| compound | space group | system | method | theoretical energy gap [eV] | experimental value |
|---|---|---|---|---|---|
| AlScCs2C4O12 | #2 | - | evGW0@r²SCAN | 7.5 | - |
| Sn2Pt4MgSr | #166 | - | v2-sregTM | 0.0 | - |
| ilmenite CdSnO3 | R-3 | +2% uniaxial strain along [11-20], other dimensions held | DD-RSH-CAM | 3.9 | unstrained CdSnO3 (ilmenite, R-3): band gap = 3.07 eV |
| ZnBeSe2 | #8 | [010] axis strained uniaxially by -0.8% | hybrid DFT (HSE06) | 3.4 | - |
| ordered Mg3Si0.5Ge1.5 | #38 | - | DFT (r2SCAN) | 0.0 | - |
| Mn2ScB6 | #71 | ferromagnetic (110) sheets with alternating magnetization | MS1 | 0.0 | - |
| CaSe2 | #15 | - | GW (G0W0 from PBE) | 1.5 | - |
| In4MgLiSr6 | #12 | [100] axis strained uniaxially by -1.5% | hybrid DFT (HSE06) | 0.0 | - |